With rev-vdW-DF2, we obtain for NH₂ adsorbed on Ir(111) already carrying 7.8 F adatoms per square nanometre (1.03 nm² cell) a shortest N–Ir bond length between adsorbate and surface of 2.07 Å and a N–H bond length in the adsorbate of 1.04 Å.